crystal	case	theory	remark	E<sub>a</sub> from the adsorbed reactant [eV]	reverse activation barrier from the separately adsorbed products [eV]	E<sub>TS</sub> relative to the gas-phase reactant [eV]
elementary step SiH<sub>3</sub>N(CH<sub>3</sub>)<sub>2</sub>* → N(CH<sub>3</sub>)<sub>2</sub>* + SiH<sub>3</sub>* on the Si-terminated C54-TiSi<sub>2</sub>(111) slab bearing 8.8 additional Si adatoms per nm²	surface cell area 1.36 nm²	r2SCAN+rVV10//rev-vdW-DF2	the same calculation in rev-vdW-DF2 missed its lab check on clean surfaces' barriers	0.61	0.90	-0.37